First-principles data

With PBEsol, we obtain for ordered In0.75Ga0.25As0.75Sb0.25 (Amm2) a formation energy per atom of -0.13 eV/atom.

Calculations on Na2CrV2O8 (Pba2) with PBE+U yield a formation energy per atom of -2.23 eV/atom.

Calculations on In5AlP4As2 (P3m1) with PBEsol yield a formation energy per atom of -0.23 eV/atom.

With r²SCAN, we obtain for NbVN2 (Pmm2) a formation energy per atom of -1.27 eV/atom.

Calculations on Ba2Sr2Ni3F14 (P-62m) with PBE+U yield a formation energy per atom of -3.40 eV/atom.

With MS2, we obtain for Sr2SbNbO6 (P4/mmm) (remark: doubtful: it includes the strain energy of another functional's geometry) a formation energy per atom of -2.46 eV/atom.

With LDA, we obtain for wurtzite AlSb a formation energy per atom of -0.15 eV/atom. In experiments on AlSb (F-43m), the formation enthalpy is -50.4 kJ/mol (298 K).

Calculations on AuBi3 (Fm-3m) with PBE yield a formation energy per atom of 0.21 eV/atom.

With PBE, we obtain for Ge2BiSb3Se8 (C222) (remark: doubtful: it includes the strain energy of another functional's geometry) a formation energy per atom of -0.13 eV/atom.

With RPBE, we obtain for AuNi3Sn4 (P2/m) a formation energy per atom of -0.20 eV/atom.

With WC, we obtain for orthorhombic Mo2C a formation energy per atom of -0.22 eV/atom. As measured, Mo2C (Pbcn) has a formation enthalpy of -52.3 kJ/mol, or -0.181 eV/atom (orthorhombic, 298 K).

With PBE, we obtain for SrCo4Zn2 (I4/mcm) a formation energy per atom of 0.04 eV/atom.